Compound; System; Method; Remark; Result
the reaction CH2CO* + O* → CHCO* + OH* on Ni(111); -; harmonic transition-state theory on r²SCAN+rVV10//rev-vdW-DF2; the same calculation in rev-vdW-DF2 missed its lab check on barriers; "lg(k_f/s⁻¹) at 200 °C, site-normalised, unit coverages 4.0; lg(k_f/s⁻¹) at 300 °C, site-normalised, unit coverages 5.7; lg(k_f/s⁻¹) at 400 °C, site-normalised, unit coverages 6.8; log10(k_rev/s⁻¹) at 300 °C, per site at unit coverages 2.0"
SiHN(CH₃)₂(ads) → N(CH₃)₂(ads) + SiH(ads) on NbSi₂(101̄2) with Si termination; -; harmonic transition-state theory on rev-vdW-DF2; "this method missed its lab check on barriers; the barrier may be too low, as DFT didn't follow the whole path"; "log10 k_f(200 °C) in s⁻¹ 10.0; log10 k_f(300 °C) in s⁻¹ 10.6; log10 k_f(400 °C) in s⁻¹ 10.9; log10(k_rev/s⁻¹) at 300 °C, per site at unit coverages 6.9"
formation of AlF₂* and CH₃CH(CH₂)CH₃* from Al(CH₃CH(CH₂)CH₃)F₂* on the RuAl(100) surface terminated by aluminum; -; harmonic transition-state theory on r²SCAN+rVV10//rev-vdW-DF2; the same calculation in rev-vdW-DF2 missed its lab check on barriers; "log10 k_f(200 °C) in s⁻¹ -4.7; log10 k_f(300 °C) in s⁻¹ -1.6; log10 k_f(400 °C) in s⁻¹ 0.6; log10(k_rev/s⁻¹) at 300 °C, per site at unit coverages 7.8; log10 of the reactive sticking coefficient at 300 °C 0.0"
splitting of surface-bound Ta(HCl)(NH)Cl₂ into surface-bound Ta(NH)Cl₂ and HCl on the nitrogen-terminated (101̄1) face of the epsilon phase of TaN; -; harmonic transition-state theory on RPBE//rev-vdW-DF2; a reactant or product has no intact minimum; "log10 k_f(200 °C) in s⁻¹ 4.7; log10 k_f(300 °C) in s⁻¹ 6.1; log10 k_f(400 °C) in s⁻¹ 7.0"
reaction Ru(CH2CHCHCH2)(PhEt)* → Ru(CH2CHCHCH)(PhEt)* + H* on Ru(0001) precovered with 7.5 H per nm²; 1.59 nm² cell, PhEt: ethylbenzene; harmonic transition-state theory on rev-vdW-DF2; "this method missed its lab check on clean surfaces' barriers; the barrier may be far too high, as the path may not begin at the reactant's lowest pose; may be too fast, as any rise to the separated fragments isn't counted"; "log10 k_f(200 °C) in s⁻¹ 5.9; log10 k_f(300 °C) in s⁻¹ 7.1; log10 k_f(400 °C) in s⁻¹ 7.9; log10 of the probability of reaction per impinging gas molecule at 300 °C, provided the layer does not block it 0.0"
surface reaction Ti(NH₃)Cl₄_ads → Ti(NH₂)Cl₄_ads + H_ads on TiN(100), N/Ti termination; -; harmonic transition-state theory on optB88-vdW//rev-vdW-DF2; "the same calculation in rev-vdW-DF2 missed its lab check on barriers; a much lower path may exist"; "log10 k_f(200 °C) in s⁻¹ -5.3; log10 k_f(300 °C) in s⁻¹ -2.3; log10 k_f(400 °C) in s⁻¹ -0.2; log10(k_rev/s⁻¹) at 300 °C, per site at unit coverages 4.0"
decomposition of surface-bound MoO₂I to surface-bound MoOI and O on Mo(110) already carrying 6.2 O adatoms per nm²; slab cell with a surface area of 1.12 nm²; harmonic transition-state theory on rev-vdW-DF2; "this method missed its lab check on clean surfaces' barriers; the layer rearranges into a higher form than its reference, and a lower one may exist"; "log10 k_f(200 °C) in s⁻¹ 9.1; log10 k_f(300 °C) in s⁻¹ 9.7; log10 k_f(400 °C) in s⁻¹ 10.1; log10(k_rev/s⁻¹) at 300 °C, per site at unit coverages 4.3"
Al–I bond cleavage (Al(N(CH₃)₂)2I* → Al(N(CH₃)₂)2* + I*) on the Al termination of γ-TiAl(110); -; harmonic transition-state theory on RPBE//rev-vdW-DF2; -; "log10 k_f(200 °C) in s⁻¹ 10.5; log10 k_f(300 °C) in s⁻¹ 10.9; log10 k_f(400 °C) in s⁻¹ 11.1; log10(k_rev/s⁻¹) at 300 °C, per site at unit coverages 9.5; log10 of the reactive sticking coefficient at 300 °C 0.0"
surface reaction SiH₃OCH(CH₂N(CH₃)₂)(CH₃)(ads) → SiH₂OCH(CH₂N(CH₃)₂)(CH₃)(ads) + H(ads) on Cu(111); -; harmonic transition-state theory on optB88-vdW//rev-vdW-DF2; "the same calculation in rev-vdW-DF2 missed its lab check on barriers; it probably has a faster way to split; DFT didn't follow the whole path"; "log10 k_f(200 °C) in s⁻¹ 11.3; log10 k_f(300 °C) in s⁻¹ 11.4; log10 k_f(400 °C) in s⁻¹ 11.4; log10(k_rev/s⁻¹) at 300 °C, per site at unit coverages 8.1; log10 of the reactive sticking coefficient at 300 °C 0.0"
the reaction SiCl2OC(CH3)(CHC(CH3)(O))* → acac* + SiCl2* on Ni/Si-terminated NiSi(111); acac: acetylacetonate; harmonic transition-state theory on r²SCAN+rVV10//rev-vdW-DF2; "the same calculation in rev-vdW-DF2 missed its lab check on barriers; the surface itself rearranges"; "log10 k_f(200 °C) in s⁻¹ 1.4; log10 k_f(300 °C) in s⁻¹ 3.6; log10 k_f(400 °C) in s⁻¹ 5.2"
reaction cyclo[CH(SiI)CHCHCHCH]* → cyclo[CH(Si)CHCHCHCH]* + I* on Si-terminated TiSi(210) (axes b < c < a); -; harmonic transition-state theory on RPBE//rev-vdW-DF2; -; "log10 k_f(200 °C) in s⁻¹ -0.1; log10 k_f(300 °C) in s⁻¹ 1.9; log10 k_f(400 °C) in s⁻¹ 3.4; log10(k_rev/s⁻¹) at 300 °C, per site at unit coverages 3.7"
the reaction CH2CH* → C2H2* + H* on Mo/Si-terminated tetragonal MoSi2(110); -; harmonic transition-state theory on optB88-vdW//rev-vdW-DF2; the same calculation in rev-vdW-DF2 missed its lab check on barriers; "log10 k_f(200 °C) in s⁻¹ 10.1; log10 k_f(300 °C) in s⁻¹ 10.5; log10 k_f(400 °C) in s⁻¹ 10.9; log10(k_rev/s⁻¹) at 300 °C, per site at unit coverages 5.9"
dissociation step *Rh(PF₃)₃ → *Rh(PF₃)₂ + *PF₃ on the (110) facet of RhAl terminated by both Al and Rh; -; harmonic transition-state theory on optB88-vdW//rev-vdW-DF2; the same calculation in rev-vdW-DF2 missed its lab check on barriers; "log10 k_f(200 °C) in s⁻¹ 6.3; log10 k_f(300 °C) in s⁻¹ 7.3; log10 k_f(400 °C) in s⁻¹ 8.1; log10(k_rev/s⁻¹) at 300 °C, per site at unit coverages 1.0"
dissociation of adsorbed CH₃CO into CH₂CO* and H* on Si-terminated CoSi₂(111); -; harmonic transition-state theory on r²SCAN+rVV10//rev-vdW-DF2; the same calculation in rev-vdW-DF2 missed its lab check on barriers; "log10 k_f(200 °C) in s⁻¹ -0.4; log10 k_f(300 °C) in s⁻¹ 1.9; log10 k_f(400 °C) in s⁻¹ 3.5; log10(k_rev/s⁻¹) at 300 °C, per site at unit coverages 1.8"
dissociation of adsorbed CH₃CCH into adsorbed CH₃CC and an adsorbed H atom on Ni-terminated δ-Ni₂Si(100) (axes b < a < c); -; harmonic transition-state theory on rev-vdW-DF2; this method missed its lab check on barriers; "log10 k_f(200 °C) in s⁻¹ 4.1; log10 k_f(300 °C) in s⁻¹ 5.7; log10 k_f(400 °C) in s⁻¹ 6.9; log10(k_rev/s⁻¹) at 300 °C, per site at unit coverages 7.5; log10 of the reactive sticking coefficient at 300 °C 0.0"
surface reaction Al(CH₃)BrCl_ads → Al(CH₃)Br_ads + Cl_ads on Al₃Sc(111), Al/Sc termination; -; harmonic transition-state theory on r²SCAN+rVV10//rev-vdW-DF2; the same calculation in rev-vdW-DF2 missed its lab check on barriers; "log10 k_f(200 °C) in s⁻¹ 10.4; log10 k_f(300 °C) in s⁻¹ 10.8; log10 k_f(400 °C) in s⁻¹ 11.0; log10(k_rev/s⁻¹) at 300 °C, per site at unit coverages 9.3; log10 of the reactive sticking coefficient at 300 °C 0.0"
CH₃CH₂CH₂CH₂(a) → CH₃CH₂CH₂CH(a) + H(a) on the Pt(111) facet; -; harmonic transition-state theory on RPBE//rev-vdW-DF2; -; "log10 k_f(200 °C) in s⁻¹ 5.7; log10 k_f(300 °C) in s⁻¹ 7.0; log10 k_f(400 °C) in s⁻¹ 7.9; log10(k_rev/s⁻¹) at 300 °C, per site at unit coverages 6.5"
CH₃CH₂CH₃(a) → CH₃CH₂CH₂(a) + H(a) on the Ir(111) facet; -; harmonic transition-state theory on rev-vdW-DF2; this method missed its lab check on barriers; "log10 k_f(200 °C) in s⁻¹ 6.8; log10 k_f(300 °C) in s⁻¹ 7.8; log10 k_f(400 °C) in s⁻¹ 8.4; log10(k_rev/s⁻¹) at 300 °C, per site at unit coverages 7.1; log10 of the reactive sticking coefficient at 300 °C -4.0"
the reaction HCOOH* + Cl* → HCOO* + HCl* on Rh(211); -; harmonic transition-state theory on RPBE//rev-vdW-DF2; "freeing the products takes more than this barrier; a reactant or product has no intact minimum"; "lg(k_f/s⁻¹) at 200 °C, site-normalised, unit coverages 2.9; lg(k_f/s⁻¹) at 300 °C, site-normalised, unit coverages 4.6; lg(k_f/s⁻¹) at 400 °C, site-normalised, unit coverages 5.8"
reaction Pt(CH3)(Cp)* → Pt(CH3)* + (Cp)* on Si-terminated PtSi(011) (axes b < a < c); -; harmonic transition-state theory on RPBE//rev-vdW-DF2; the surface itself rearranges; "log10 k_f(200 °C) in s⁻¹ 13.0; log10 k_f(300 °C) in s⁻¹ 13.1; log10 k_f(400 °C) in s⁻¹ 13.1"
CH₃CH(CH₃)OH(a) → CH₃C(CH₃)OH(a) + H(a) on the Co(0001) facet; -; harmonic transition-state theory on r²SCAN+rVV10//rev-vdW-DF2; the same calculation in rev-vdW-DF2 missed its lab check on barriers; "log10 k_f(200 °C) in s⁻¹ 2.9; log10 k_f(300 °C) in s⁻¹ 4.6; log10 k_f(400 °C) in s⁻¹ 5.8; log10(k_rev/s⁻¹) at 300 °C, per site at unit coverages 7.0; log10 of the reactive sticking coefficient at 300 °C -4.9"
elementary step MoO(NH₃)Cl* → MoOCl* + NH₃* on the Mo/N termination of β-Mo₂N(001); -; harmonic transition-state theory on optB88-vdW//rev-vdW-DF2; the same calculation in rev-vdW-DF2 missed its lab check on barriers; "log10 k_f(200 °C) in s⁻¹ 7.3; log10 k_f(300 °C) in s⁻¹ 8.4; log10 k_f(400 °C) in s⁻¹ 9.1"
surface reaction H₂O_ads → OH_ads + H_ads on C54-type TiSi₂(131) terminated by both Si and Ti atoms (axis convention a < b < c); -; harmonic transition-state theory on RPBE//rev-vdW-DF2; -; "log10 k_f(200 °C) in s⁻¹ 8.5; log10 k_f(300 °C) in s⁻¹ 9.1; log10 k_f(400 °C) in s⁻¹ 9.6; log10(k_rev/s⁻¹) at 300 °C, per site at unit coverages 3.1; log10 of the reactive sticking coefficient at 300 °C -0.3"
the reaction RhCp(CO)2* + H* → Rh(CO)2* + CpH* on Si-terminated MnP-type RhSi(011) (axes b < a < c); -; harmonic transition-state theory on RPBE//rev-vdW-DF2; "the path may rise further; a lower path, on which other bonds change too, may exist; only an estimate, as no saddle converged"; "lg(k_f/s⁻¹) at 200 °C, site-normalised, unit coverages -1.3; lg(k_f/s⁻¹) at 300 °C, site-normalised, unit coverages 1.1; lg(k_f/s⁻¹) at 400 °C, site-normalised, unit coverages 2.8; log10(k_rev/s⁻¹) at 300 °C, per site at unit coverages -8.9"
the reaction Si2H6* → SiH3SiH2* + H* on Ru/Si-terminated CsCl-type RuSi(110); -; harmonic transition-state theory on r²SCAN+rVV10//rev-vdW-DF2; "the same calculation in rev-vdW-DF2 missed its lab check on barriers; an adsorbate has partly split; it probably has a faster way to split"; "log10 k_f(200 °C) in s⁻¹ 8.4; log10 k_f(300 °C) in s⁻¹ 9.4; log10 k_f(400 °C) in s⁻¹ 10.2"
the reaction Cu(Cp)* + H* → Cu* + CpH* on Al-terminated θ-CuAl2(001); -; harmonic transition-state theory on optB88-vdW//rev-vdW-DF2; "the same calculation in rev-vdW-DF2 missed its lab check on barriers; the saddle is only one stage's, and another may be higher; DFT didn't follow the whole path"; "lg(k_f/s⁻¹) at 200 °C, site-normalised, unit coverages 2.8; lg(k_f/s⁻¹) at 300 °C, site-normalised, unit coverages 4.5; lg(k_f/s⁻¹) at 400 °C, site-normalised, unit coverages 5.6"
reaction Ti(N(CH3)2)2Cl2* → Ti(CH3NCH2)(N(CH3)2)Cl2* + H* on Al-terminated Al3Ti(110); -; harmonic transition-state theory on RPBE//rev-vdW-DF2; -; "log10 k_f(200 °C) in s⁻¹ -3.2; log10 k_f(300 °C) in s⁻¹ -0.3; log10 k_f(400 °C) in s⁻¹ 1.7; log10(k_rev/s⁻¹) at 300 °C, per site at unit coverages 3.9; log10 of the reactive sticking coefficient at 300 °C -21.3"